HSE06 + SOC gives electrons in Sb2S3 (space group C2/m) a 600 K Seebeck coefficient when doped to 1e+18 carriers per cubic centimeter of -578 uV/K, a 600 K Seebeck coefficient when doped to 1e+19 carriers per cubic centimeter of -381 uV/K, a 600 K Seebeck coefficient when doped to 1e+20 carriers per cubic centimeter of -192 uV/K and a 600 K Seebeck coefficient when doped to 1e+21 carriers per cubic centimeter of -38 uV/K.